DFT results

| crystal | system | method | remark | ²⁹Si isotropic hf coupling (Axx + Ayy + Azz)/3 [MHz] | anisotropic part b of the silicon-29 hyperfine interaction (where A∥ = a + 2b) [MHz] |
|---|---|---|---|---|---|
| 4H-silicon carbide | Hg_Si, 4H polytype, charge +1, spin 3/2, on the hexagonal site of Si, about C3v symmetry, nucleus: Si with 4 C at 1.86 to 1.89 Å, 1.86 Å from the atom with the most spin, mean of 6 alike | PBEsol on HSE06 geometries | the isotropic part lacks core polarization | 4.08 | -0.39 |